When CuAu-ordered Ga2AsP [P-4m2] is calculated with DFT (r2SCAN), the directionally averaged hole effective mass (harmonic mean) is 0.175 m_0 and the formation energy referenced to the F-43m phases of GaAs and GaP is 7.896 meV/atom.
When cubic Ca2MgWO6 [Fm-3m, #225] is calculated with DFT (PBEsol) (remark: doubtful), the directionally averaged hole effective mass (harmonic mean) is 1.265 m_0.
When zinc-blende BeTe (+1% uniaxial strain along [111]) is calculated with PBE+SOC, the directionally averaged hole effective mass (harmonic mean) is 0.260 m_0.
We ran DFT (PBEsol) on rutile SnO2 (-1.5% biaxial strain in the (001) plane, other dimensions held) and found that its directionally averaged hole effective mass (harmonic mean) is 1.356 m_0, its E_strained − E_unstrained is 7.538 meV/atom and its half-trace of the in-plane stress tensor (compression negative) is -6.375 GPa.
We ran rev-vdW-DF2 on CaO (+0.8% uniaxial strain along [111]) and found that its directionally averaged hole effective mass (harmonic mean) is 0.834 m_0, its E_strained − E_unstrained is 0.532 meV/atom and its tension-positive uniaxial stress is 1.527 GPa.
When vacancy-ordered double perovskite Cs2SnCl6 [Fm-3m, #225] (+1% biaxial strain in the (001) plane, other dimensions held) is calculated with GLLB-SC (remark: doubtful), the directionally averaged hole effective mass (harmonic mean) is 2.342 m_0.
We ran DFT (r2SCAN) on defect chalcopyrite CdIn2Se4 [I-4] and found that its directionally averaged hole effective mass (harmonic mean) is 0.298 m_0.
When YScGa2N4 [P4mm] (on the lattice of YScIn2N4) is calculated with SCAN, the directionally averaged hole effective mass (harmonic mean) is 0.301 m_0.